First-principles data

- FrMnBr3 (P63/mmc): r²SCAN+rVV10 (remark: not the ground state) formation energy per atom -1.8 eV per atom
- Hf₄ZnAlO₂ (P6̄m2): DFT-PBEsol (remark: doubtful: it relaxed to a cell whose proportions differ from the given one's by over 8%) formation energy per atom -1.3 eV per atom
- Mo₂Co₃Ni (P6̄m2): DFT (r2SCAN) formation energy per atom 0.3 eV per atom
- BaSr₅Se₃Te₃ (Cm): DFT (r2SCAN) formation energy per atom -2.2 eV per atom